{"compound": "loss of one O atom from adsorbed OCH(O)NCHO to the Cu(111) surface, leaving OCHNCHO* and O*", "method": "rev-vdW-DF2", "r(C···O) of the scissile bond in the transition structure [Å]": 1.75, "magnitude of the imaginary vibrational wavenumber at the saddle point, slab kept rigid [cm-1]": 339, "q_ads(TS), net Bader charge [e]": -1.65, "ZPE difference between transition state and initial state [eV]": -0.04}
{"compound": "loss of one O atom from adsorbed CO2 to the Mo(110) surface, leaving CO* and O*", "method": "rev-vdW-DF2", "r(C···O) of the scissile bond in the transition structure [Å]": 1.66, "magnitude of the imaginary vibrational wavenumber at the saddle point, slab kept rigid [cm-1]": 379, "q_ads(TS), net Bader charge [e]": -1.43, "ZPE difference between transition state and initial state [eV]": -0.05}
{"compound": "loss of one O atom from adsorbed CH2CHCHCH2O to the Rh(211) surface, leaving CH2CHCHCH2* and O*", "method": "rev-vdW-DF2", "r(C···O) of the scissile bond in the transition structure [Å]": 1.94, "magnitude of the imaginary vibrational wavenumber at the saddle point, slab kept rigid [cm-1]": 434, "q_ads(TS), net Bader charge [e]": -0.62, "ZPE difference between transition state and initial state [eV]": -0.07}